Calculated properties

compound  space group  system  functional  result
Y2RuFe3  P63/mmc  Zr substituting for Y, 25% Zr  PBEsol+DMFT  maximum dynamically screened moment of a d shell in the paramagnetic state 1.179 μB; maximum equal-time d-shell moment 2.117 μB
gamma′-trinickel aluminide  -  arsenic substitutional on aluminum (As_Al), 1/8 substitution  PBEsol+DMFT  maximum dynamically screened moment of a d shell in the paramagnetic state 0.145 μB; maximum equal-time d-shell moment 1.000 μB
Ta3CrC4  #123  vanadium substitutional on chromium, 1/4 substitution  PBEsol+DMFT  maximum dynamically screened moment of a d shell in the paramagnetic state 1.586 μB; maximum equal-time d-shell moment 2.369 μB
Cu2Cr3SbSe8  R-3m  neutral Se vacancy (next to 3 Cr and 1 Cu), 28-atom cell  PBEsol+DMFT  maximum dynamically screened moment of a d shell in the paramagnetic state 3.606 μB; maximum equal-time d-shell moment 3.788 μB
BaFe4Sb12  Im-3  -  PBEsol+DMFT  maximum dynamically screened moment of a d shell in the paramagnetic state 0.527 μB; maximum equal-time d-shell moment 1.692 μB
NaCuMnSe2  Cm  -  PBEsol+DMFT  maximum dynamically screened moment of a d shell in the paramagnetic state 4.747 μB; maximum equal-time d-shell moment 4.774 μB
Mn2CoGa  #216  lithium substitutional on gallium (Li_Ga), 1/8 substitution  PBEsol+DMFT  maximum dynamically screened moment of a d shell in the paramagnetic state 3.462 μB; maximum equal-time d-shell moment 3.642 μB
MnFe3B4  #25  neutral manganese antisite on the iron site (Mn_Fe) (site 2 of 3), supercell size: 32 atoms  PBEsol+DMFT  maximum dynamically screened moment of a d shell in the paramagnetic state 1.613 μB; maximum equal-time d-shell moment 2.392 μB
Co2FeSi  #225  -  PBEsol+DMFT  maximum dynamically screened moment of a d shell in the paramagnetic state 2.516 μB; maximum equal-time d-shell moment 2.722 μB
Ti2MnFeRh2Al2  #115  -  PBEsol+DMFT  maximum dynamically screened moment of a d shell in the paramagnetic state 1.176 μB; maximum equal-time d-shell moment 2.135 μB
Na2PbMnBr6  #146  neutral bromine vacancy defect (v_Br) (site 2 of 2), supercell size: 30 atoms  PBEsol+DMFT  maximum dynamically screened moment of a d shell in the paramagnetic state 4.874 μB; maximum equal-time d-shell moment 4.886 μB
PdNi  P3m1  (11-20) surface, 4.0 Å film  PBEsol+DMFT  maximum dynamically screened moment of a d shell in the paramagnetic state 0.841 μB; maximum equal-time d-shell moment 1.059 μB; quasiparticle mass enhancement 1/Z 3.706